We ran PBEsol + Boltzmann transport with a constant mean free path on orthorhombic NiAs<sub>2</sub> [Pbca] (r2SCAN structure, axes a < b < c) (remark: the same calculation in r2SCAN missed its lab check) and found that its 1/(e·abs(mean R<sub>H</sub>)) at 295 K is 1.17 ×10²² cm⁻³ and its Hall mobility per nm of mean free path at 295 K is 1.19 cm²/(V s). We ran HSE06 (partly with r2SCAN force constants) + T-matrix on Ca incorporated on the C sublattice in 3C-SiC (charge +3, 1 unpaired electron, Ca relaxed off the site) (remark: not checked against measurements; the defect's scattering is probably a little low; a weak resonance can come from the cell's size; leaves out scattering by the defect's spin or reorientation; from a small supercell, whose images affect the defect strongly) and found that its resonant frequency of phonon–defect scattering is 2.6 THz. We ran CCSD(T)//PBE0-D3(BJ) on the gas-phase reaction BF2Cl → BFCl + F (remark: not checked against measurements) and found that its bond dissociation enthalpy, ΔH_298 is 700.9 kJ mol⁻¹. We ran scalar-relativistic PBE0 on the tellurium–lanthanum neutral-atom pair in isolation (lowest electronic state found, head-on collision, by centre-of-mass energy) (remark: not checked against measurements) and found that its distance of closest approach at 1000 eV is 0.746 Å and its distance of closest approach at 3000 eV is 0.537 Å. When the TiCl + Br⁺ + 2e⁻ channel in the electron ionization of gas-phase TiClBr is calculated with B2GP-PLYP-D3(BJ)//ωB97X-D3(BJ) (remark: not checked against measurements), the thermochemical threshold at 0 K is 16.11 eV. When an O atom (bonded to 1 In and 3 Zn; 2.96 Å from the defect) at interstitial H (charge +1; as a hydroxyl; nearest metals Ga at 2.4 Å, Zn at 2.7 Å, Zn at 2.9 Å, Zn at 2.9 Å and Ga at 3.1 Å) in low-density amorphous InGaZnO<sub>4</sub> (5.24 g/cm³) is calculated with LAK on r2SCAN geometries (remark: such values missed their lab check; a learned potential made the glass), the ¹⁷O quadrupole coupling constant (C_Q) is 2.95 MHz. We ran RPBE + harmonic transition-state theory on rescaled rev-vdW-DF2 geometries and vibrations on near-surface N out-diffusion in Ir(111) (1.7 N atoms/nm², from its most stable site 2.15 to 4.3 Å deep to that up to 2.15 Å deep) and found that its log₁₀(k/s⁻¹) at 200 °C is -10.6, its log₁₀(k/s⁻¹) at 300 °C is -6.5 and its log₁₀(k/s⁻¹) at 400 °C is -3.6. We ran LDA on rescaled PBEsol geometries on the (557) cubic Ag surface [Fm-3m] (unreconstructed, vicinal to (111)) (remark: not checked against measurements) and found that its vacuum work function is 4.79 eV. In the lab, Ag (Fm-3m) shows a work function of 4.52 eV. When self-trapped holes (a peroxide at charge +2) in amorphous In-Ga-Zn oxide (In:Ga:Zn = 2:1:1) (on atoms within a few Å of an O site at the top of the valence band, originally bonded to Ga at 1.84 Å, Zn at 1.87 Å, Zn at 1.89 Å) is calculated with DD-PBE0 (remark: a learned potential made the glass; not checked against measurements, and a related check on crystals missed; a single hole may be bound too weakly; one site in one model), the (+2/+1) charge transition level below the CBM is 1.47 eV, the (+1/0) charge transition level below the CBM is 1.84 eV, the (+2/+1) charge transition level above the VBM is 1.51 eV and the (+1/0) charge transition level above the VBM is 1.13 eV. When AlMe3 adsorbed on amorphous SiO2 with 4.1 F per nm² (coverage 0.69 per nm², intact) is calculated with r2SCAN+rVV10 (remark: one small patch, and a learned potential made the glass; the surface is metastable, as it has a lower form; at best metastable, as a reacted form is lower in r2SCAN+rVV10), the q<sub>ads</sub> (Bader, net) is 0.04 e and the vacuum level shift ΔE<sub>vac</sub> due to adsorption is 0.13 eV. When H in an interstitial position neighboring F incorporated on the O sublattice in monoclinic HfO<sub>2</sub> (on the O site with 3 Hf neighbours at a mean 2.08 Å, net spin 0 μB at charge 0 and 1 μB at charge -1) is calculated with DFT (r2SCAN) (remark: one charge is never the lowest (negative U); one charge would lose its carrier to a band; from an extrapolated curve; such barriers missed their lab check, and real ones can be far lower), the ΔE<sub>b</sub> for electron capture, q = 0 (classical, from potential energy curves along the configuration coordinate) is 0.28 eV and the Marcus barrier height for electron trapping at the defect with charge 0 is 0.30 eV. We ran HSE06 ΔSCF on r2SCAN+rVV10 geometries on an O atom (in C5H8O2; bonded to H and C; accepting an H bond from O, donating an H bond to O) of reacted acetylacetone (enol) (inserted into a surface Si-Si bond) on Si(100)-(2×1), with one OH and one H on each dimer, and every OH on the same side of the row (coverage 0.85 per nm²) (remark: other products may be lower) and found that its E<sub>B</sub>(O 1s) (adsorbate-free surface E<sub>vac</sub> = 0, calibrated to one experimental line) is 537.59 eV.